- monoclinic NaInCl$_{4}$(100) surface (space group C2/m): r2SCAN+rVV10 ionization energy 8.22 eV
- monoclinic Ag$_{4}$In$_{3}$(AsSe$_{6}$O$_{24}$)(SeO$_{4}$)$_{2}$(20$\bar{1}$) surface (space group C2/m): r2SCAN ionization energy 6.25 eV
- CsZnPO4 (space group Pna21), (110) surface: r2SCAN+rVV10 ionization energy 5.37 eV
- tellurantimony (Sb$_{2}$Te$_{3}$), (0001) surface plane: r2SCAN ionization energy 5.15 eV
- orthorhombic MgSnAsP(102) surface (space group I2$_{1}$2$_{1}$2$_{1}$): r2SCAN ionization energy 5.36 eV
- SrZnFe(PO4)2 (space group P-1), (010) surface: r2SCAN ionization energy 4.43 eV
- zinc-blende MgSe(110) surface (space group F$\bar{4}$3m): r2SCAN+rVV10 ionization energy 6.47 eV
- rhombohedral CaGa$_{2}$As$_{2}$(10$\bar{1}$4) surface (space group R$\bar{3}$m): r2SCAN ionization energy 3.44 eV